formula	system	method	isotropic ¹⁴N hyperfine coupling a [MHz]	axial ¹⁴N hyperfine coupling b (A∥ = a + 2b) [MHz]	quadrupole coupling eQVzz/h of ¹⁴N [MHz]	field-gradient asymmetry η	net spin on the atom (in its Voronoi cell) [electrons]	net s spin on the atom (in its PAW sphere) [electrons]
AlN	gallium incorporated on the aluminum sublattice neighboring interstitial nitrogen, charge +1, spin 1, about Cs symmetry, nucleus: N with 1 N at 1.27 Å and 2 Al at 1.88 Å, part of the defect, 1.27 Å from the atom with the most spin	HSE	10.0	12.1	-1.46	0.29	0.782	0.017